Computed values

Crystal, Space group, Method, Average distance from B to its 3 nearest neighbors [angstrom], Average distance from Al to its 3 nearest neighbors [angstrom]
Al₂BBiO₆, C2, PBEsol, 1.478, 1.769